Computed values

GGA-PBEsol gives trigonal Al2 Mo1 Ti3 in P-3m1 (under uniaxial strain of +0.75% in the [0001] direction) a calculated bandgap energy of 0.00 eV.
HSE06 hybrid DFT gives rhombohedral Ge4 S1 Te3 in R3m (biaxially strained by -0.5% in the (0001) plane) a calculated bandgap energy of 0.43 eV.
HSE06 hybrid DFT predicts that Ba3Zn2Pb2Ge2 in Cm (on the lattice of Ba3Zn2Sn2Pb2) has a calculated bandgap energy of 0.00 eV.
HSE06 hybrid DFT gives trigonal Al4 Au1 Ni1 in P3m1 a calculated bandgap energy of 0.00 eV.